compound  system  functional  remark  result
amorphous In-Ga oxide (In:Ga = 2:1)  O atom (bonded to 4 In; 2.61 Å from the defect) at an O vacancy with one H 4.3 Å away (charge -1; as H on metal; the missing O was bonded to 2 In and 1 Ga; the metals nearest to the vacant site are In at 1.8 Å, In at 2.0 Å, In at 2.2 Å, In at 2.3 Å and In at 3.8 Å)  r2SCAN  such values missed their lab check; a learned potential made the glass; it may ionize in a larger cell; metals trap two of the electrons, and in HSE06 such forms are almost never as stable as charge +1  ¹⁷O quadrupolar coupling constant C_Q 3.24 MHz; η (EFG) 0.36
amorphous In-Zn mixed oxide with a molar In-to-Zn ratio of 2:1  O atom (bonded to 4 In; 3.50 Å from the defect) at an O vacancy holding one H (charge -1; as H on metal; the missing O was bonded to 2 In and 1 Zn; nearest metals In at 1.4 Å, In at 2.0 Å, Zn at 3.1 Å, Zn at 3.2 Å and In at 3.7 Å)  HSE06 on r2SCAN geometries  such values missed their lab check; a learned potential made the glass; metals trap two of the electrons, and in HSE06 such forms are almost never as stable as charge +1; includes a lasting rearrangement of the glass  ¹⁷O quadrupolar coupling constant C_Q 1.03 MHz
amorphous In-Zn oxide (In:Zn = 1:5)  O atom (bonded to 2 In and 2 Zn; 3.05 Å from the defect) at an O vacancy (charge 0; the missing O was bonded to 2 In and 2 Zn; nearest metals Zn at 1.7 Å, In at 1.9 Å, In at 2.3 Å, Zn at 2.3 Å and Zn at 2.9 Å)  r2SCAN  such values missed their lab check; a learned potential made the glass; it may ionize in a larger cell  ¹⁷O quadrupolar coupling constant C_Q 3.21 MHz; η (EFG) 0.65
amorphous In-Zn mixed oxide with a molar In-to-Zn ratio of 1:3  O atom (bonded to 1 In and 3 Zn; 2.95 Å from the defect) at interstitial H (charge -1; as a hydroxyl; nearest metals Zn at 2.3 Å, Zn at 2.4 Å, Zn at 2.4 Å, In at 2.7 Å and Zn at 2.8 Å)  LAK on r2SCAN geometries  such values missed their lab check; a learned potential made the glass; it may ionize in a larger cell; metals trap two of the electrons, and in HSE06 such forms are almost never as stable as charge +1; includes a lasting rearrangement of the glass; the sign means little, as η is near 1  ¹⁷O quadrupolar coupling constant C_Q -2.58 MHz
a-In–Ga–Zn–O with cation ratio In:Ga:Zn = 3:2:1  O atom (bonded to 2 Ga and 1 Zn; to 1 In, 2 Ga and 1 Zn without the defect; 3.04 Å from the defect) at interstitial H (charge -1; as a hydroxyl; nearest metals Ga at 2.4 Å, In at 2.8 Å, In at 3.0 Å, In at 3.2 Å and Ga at 3.2 Å)  HSE06 on r2SCAN geometries  such values missed their lab check; a learned potential made the glass; it may ionize in a larger cell; metals trap two of the electrons, and in HSE06 such forms are almost never as stable as charge +1; includes a lasting rearrangement of the glass  ¹⁷O quadrupolar coupling constant C_Q -3.86 MHz
a-In–Ga–Zn–O with cation ratio In:Ga:Zn = 2:1:3  O atom (bonded to 1 In, 1 Ga and 1 Zn at 1.93 to 2.13 Å), non-defective cell, melt-quench realization 3  r2SCAN  such values missed their lab check; a learned potential made the glass  ¹⁷O quadrupolar coupling constant C_Q -2.88 MHz; η (EFG) 0.68
amorphous In-Ga mixed oxide with a molar In-to-Ga ratio of 1:1  O atom (bonded to 3 In and 1 Ga; 3.49 Å from the defect) at interstitial H (charge -1; as a hydroxyl; nearest metals Ga at 2.3 Å, Ga at 2.6 Å, In at 2.6 Å, Ga at 2.6 Å and In at 2.7 Å)  r2SCAN  such values missed their lab check; a learned potential made the glass; metals trap two of the electrons, and in HSE06 such forms are almost never as stable as charge +1; includes a lasting rearrangement of the glass  ¹⁷O quadrupolar coupling constant C_Q 1.90 MHz; η (EFG) 0.58
a-In–Ga–Zn–O with cation ratio In:Ga:Zn = 1:4:1  O atom (bonded to 3 Ga at 1.86 to 2.07 Å), non-defective cell, melt-quench realization 5  r2SCAN  such values missed their lab check; a learned potential made the glass  ¹⁷O quadrupolar coupling constant C_Q 5.15 MHz; η (EFG) 0.44